Crystal	Symmetry	Method	n(589 nm) at 18° from the a axis	Index of refraction at 589 nm for light polarized 48° from the c-axis	589 nm refractive index along an indicatrix axis inclined at 34° to b
triclinic AuCl₂S₂Se₄	P1̄, no. 2	r²SCAN+rVV10 shifted to the HSE06 gap	2.21	3.00	3.45